With PBE+D3(BJ), we obtain for the indium aluminum arsenide InAl2As3 [P3m1, no. 156] (under uniaxial strain of +2.4% in the [0001] direction) an energy relative to the unstrained cell of 5.022 meV/atom and a uniaxial stress, positive in tension of 2.710 GPa. Calculations on ScHf3Al12 [P4mm] (-2% uniaxial strain along [001]) with SevenNet-l3i5 (machine-learned potential) yield an energy relative to the unstrained cell of 2.133 meV/atom and a uniaxial stress, positive in tension of -1.945 GPa. Calculations on Mg2SiO4 [Fd-3m, no. 227] (-2% isotropic strain within the (001) plane) with PET-OMat-S (machine-learned potential) yield an energy relative to the unstrained cell of 8.617 meV/atom and a mean in-plane stress, positive in tension of -7.395 GPa. With PET-OMAD-S (machine-learned potential), we obtain for ordered Sn0.75Si0.25 [P-4m2, no. 115] (-1.5% isotropic strain within the (100) plane) an energy relative to the unstrained cell of 3.627 meV/atom and a mean in-plane stress, positive in tension of -1.260 GPa. Calculations on Cd3Zn3S5Se [Cm, no. 8] (-0.5% isotropic strain within the (001) plane) with PET-OMAD-S (machine-learned potential) yield an energy relative to the unstrained cell of 0.329 meV/atom and a mean in-plane stress, positive in tension of -0.489 GPa. With PBE+D3(BJ), we obtain for ZrI4 [C2/c] (-0.75% biaxial strain in the (001) plane) an energy relative to the unstrained cell of 0.341 meV/atom and a mean in-plane stress, positive in tension of -0.181 GPa. With MACE-MPA-0 (machine-learned potential), we obtain for Bi2RuFeO6 [R3] (+1% biaxial strain in the (0001) plane) (remark: doubtful: the reference from which the result counts may be unsound) an energy relative to the unstrained cell of -1.974 meV/atom. Calculations on Ni3Fe [I4/mmm] (+1.5% uniaxial strain along [110]) with EAM (force field) yield an energy relative to the unstrained cell of 2.901 meV/atom and a uniaxial stress, positive in tension of 5.492 GPa. Calculations on K3NbO8 [I-42m] (+2% biaxial strain in the (110) plane) with DFT (PBEsol) yield an energy relative to the unstrained cell of 0.969 meV/atom and a mean in-plane stress, positive in tension of 0.783 GPa. Calculations on InGa3TeSe3 [P3m1, no. 156] (+3% biaxial strain in (0001), no Poisson relaxation) with PBE+D3(BJ) yield an energy relative to the unstrained cell of 12.97 meV/atom and a mean in-plane stress, positive in tension of 2.493 GPa. With r2SCAN meta-GGA, we obtain for ordered Sn0.5Si0.125Ge0.375 [P3m1, no. 156] (+1.5% isotropic strain within the (0001) plane) an energy relative to the unstrained cell of 5.203 meV/atom and a mean in-plane stress, positive in tension of 1.837 GPa. Calculations on MoSeS [C2/m, no. 12] (-1% isotropic strain within the (100) plane) with PBE+D3(BJ) yield an energy relative to the unstrained cell of 3.142 meV/atom and a mean in-plane stress, positive in tension of -2.573 GPa. Calculations on ordered Ge0.625Si0.375 [Pmm2, no. 25] (under uniaxial strain of +0.75% in the [100] direction) with MACE-MPA-0 (machine-learned potential) yield an energy relative to the unstrained cell of 0.441 meV/atom and a uniaxial stress, positive in tension of 0.850 GPa. With SevenNet-l3i5 (machine-learned potential), we obtain for the aluminum tin oxide Al2SnO5 [P-1, no. 2] (+0.8% isotropic strain within the (001) plane) an energy relative to the unstrained cell of 0.916 meV/atom and a mean in-plane stress, positive in tension of 1.664 GPa. With PET-OMAD-S (machine-learned potential), we obtain for L12 NbCo3 (-3% isotropic strain within the (001) plane) an energy relative to the unstrained cell of 24.75 meV/atom and a mean in-plane stress, positive in tension of -12.51 GPa. With PBE+D3(BJ), we obtain for ordered Sb2Se1.5Te1.5 [P-1, no. 2] (+2% isotropic strain within the (001) plane) (remark: doubtful: it relaxed to a cell whose proportions differ from the given one's by over 8%) an energy relative to the unstrained cell of 5.195 meV/atom and a mean in-plane stress, positive in tension of 1.432 GPa.